Simulation summary

We ran HSE06 ΔSCF on r2SCAN+rVV10 geometries on an N atom (bonded to 3 C, and to Hf of the surface) of intact adsorbed NMe3 on hydroxylated (-111) surface of monoclinic HfO2 with 2.3 terminal and 2.3 bridging OH groups per nm² (surface coverage 0.76 nm⁻²) (remark: not checked against measurements) and found that its core-level N 1s binding-energy shift (relative to N bonded to 3 C in gaseous NMe3) is 0.10 eV.
When an N atom (bonded to 3 C; one of 2 alike) of intact adsorbed 1,3-dimethylimidazol-2-ylidene on Cl-terminated Si(100)-(2×1) (one Cl per dimer atom) (surface coverage 0.85 nm⁻²) is calculated with r2SCAN ΔSCF on r2SCAN+rVV10 geometries (remark: not checked against measurements; a bond of the surface opens; less sure, as electrons probably drifted into a level that the hole pulls down), the core-level N 1s binding-energy shift (relative to N bonded to 3 C in gaseous IMe) is 1.01 eV and the final-state (screening) part of the N 1s shift (relative to N bonded to 3 C in gaseous IMe) is -1.88 eV.
We ran r2SCAN ΔSCF on r2SCAN+rVV10 geometries on an N atom (in C7H13N2Zr; bonded to 2 C and Zr; accepting an H bond from N) of the adsorbed product of the step N-Zr(C5H5)(NMe2)2* + NH3 → N-Zr(C5H5)(NH2)(NMe2)* + HNMe2 (earlier: ZrCp(NMe2)3 binds at N-H and loses NMe2 as HNMe2) on β-Si3N4(0001) with 6.0 NH2 and 6.0 NH per nm² (coverage 0.67 per nm²) (remark: not checked against measurements; the product may have lower forms) and found that its shift in N 1s binding energy from that of N bonded to 2 C and Zr in tris(dimethylamido)cyclopentadienylzirconium vapour is -1.16 eV, its initial-state part of the N 1s shift (relative to N bonded to 2 C and Zr in gaseous ZrCp(NMe2)3) is -0.42 eV and its final-state (screening) part of the N 1s shift (relative to N bonded to 2 C and Zr in gaseous ZrCp(NMe2)3) is -0.74 eV.
When an N atom (in a molecule with no bond to the surface; bonded to 2 H and C; accepting an H bond from O) of intact adsorbed aniline on amorphous SiO2 with 4.1 OH groups/nm² (surface coverage 0.69 nm⁻²) is calculated with r2SCAN ΔSCF on r2SCAN+rVV10 geometries (remark: not checked against measurements; one small patch, and a learned potential made the glass; the surface is metastable, as it has a lower form), the N 1s binding energy shift relative to N bonded to 2 H and C in gas-phase aniline is 0.02 eV, the initial-state part of the N 1s shift (relative to N bonded to 2 H and C in gaseous aniline) is 0.95 eV and the final-state (screening) part of the N 1s shift (relative to N bonded to 2 H and C in gaseous aniline) is -0.93 eV.
When Zn on Ga's site next to interstitial H in wurtzite GaN in P63mc (charge 0, atom: N with 1 H at 1.02 Å and 3 Ga at 1.95 Å, 1.0 Å from the defect) is calculated with r2SCAN ΔSCF (remark: such values missed their lab check), the N 1s BE shift vs. pristine crystal is 0.86 eV, the initial-state component of the nitrogen 1s XPS chemical shift, referenced to the defect-free host is 0.48 eV and the final-state contribution to the N 1s core-level shift relative to the perfect crystal is 0.38 eV.
When an N atom (in C6H18N3Sn; bonded to 2 C and Sn; N-C 1.45 Å, N-Sn 2.06 Å) of reacted Sn(NMe2)4 (split into C6H18N3Sn (on Ru) and C2H6N (on Ru)) on O-precovered Ru(0001) (0.25 ML, hcp sites, 2×2) (surface coverage 0.99 nm⁻²) is calculated with r2SCAN ΔSCF on r2SCAN+rVV10 geometries (remark: not checked against measurements; other products may be lower), the N 1s binding energy shift with respect to N bound to 2 C and one Sn in gas-phase TDMASn after adding the work function of the adsorbate-free surface is -0.58 eV, the ΔE_initial(N 1s) relative to N bonded to 2 C and Sn in Sn(NMe₂)₄(g), after adding the work function Φ of the adsorbate-free surface is 1.28 eV and the final-state (screening) part of the N 1s shift (relative to N bonded to 2 C and Sn in gaseous Sn(NMe2)4, after adding the adsorbate-free surface's work function) is -1.86 eV.
We ran PBEsol ΔSCF on r2SCAN geometries on B on Al's site next to interstitial N in wurtzite AlN in P63mc (charge -1, atom: N with 1 B at 1.47 Å, 1 N at 1.49 Å and 3 Al at 1.97 to 2.16 Å, part of the defect) (remark: such values missed their lab check) and found that its N 1s BE shift vs. pristine crystal is -0.10 eV.
We ran HSE06 ΔSCF on r2SCAN+rVV10 geometries on an N atom (bonded to 2 C and Hf; one of 2 alike) of intact adsorbed HfCp(NMe2)3 on amorphous InGaZnO4 with 6.9 OH per nm² (coverage 0.86 per nm²) (remark: not checked against measurements; one small patch, and a learned potential made the glass; the surface is metastable, as it has a lower form) and found that its N 1s CLS (reference: N bonded to 2 C and 1 Hf in CpHf(NMe2)3 gas) is -0.08 eV.
When an N atom (bonded to 2 C and Si) of intact adsorbed SiH3(NiPr2) on clean Cu(111) surface (surface coverage 1.14 nm⁻²) is calculated with RPBE ΔSCF on r2SCAN+rVV10 geometries (remark: not checked against measurements; at best metastable, as a reacted form is lower), the N 1s core-level shift with respect to gaseous SiH3(NiPr2) (its N bound to 2 C and Si) after addition of the adsorbate-free surface work function is -0.88 eV.
We ran r2SCAN ΔSCF on the aluminum-hydrogen pair (Al_Si–H_i) in sinoite (Si2N2O) (charge 0, atom: N with 1 H at 1.03 Å, 2 Si at 1.78 to 1.79 Å and 1 Al at 1.96 Å, 1.0 Å from the defect) (remark: such values missed their lab check) and found that its N 1s BE shift vs. pristine crystal is 1.81 eV, its initial-state component of the nitrogen 1s XPS chemical shift, referenced to the defect-free host is 1.54 eV and its final-state contribution to the N 1s core-level shift relative to the perfect crystal is 0.27 eV.
When an N atom (bonded to 5 Mo of the surface) of reacted NF3 (split into N (on Mo) and 3 × F (on Mo)) on p(2×1)-O/Mo(110) (0.5 ML, threefold hollow) (surface coverage 0.89 nm⁻²) is calculated with PBEsol ΔSCF on r2SCAN+rVV10 geometries (remark: not checked against measurements; other products may be lower), the E_B(N 1s) + Φ(adsorbate-free surface) − E_B(N 1s of N bonded to 3 F in gas-phase NF3) is -11.33 eV.
We ran HSE06 ΔSCF on r2SCAN+rVV10 geometries on an N atom (bonded to 2 C and Zr) of intact adsorbed ZrCp(NMe2)3 on bare alpha-Al2O3 (0001) (surface coverage 0.73 nm⁻²) (remark: not checked against measurements; partly dissociated, with a bond stretched by over 18%; at best metastable, as a reacted form is lower) and found that its shift in N 1s binding energy from that of N bonded to 2 C and Zr in tris(dimethylamido)cyclopentadienylzirconium vapour is -0.06 eV.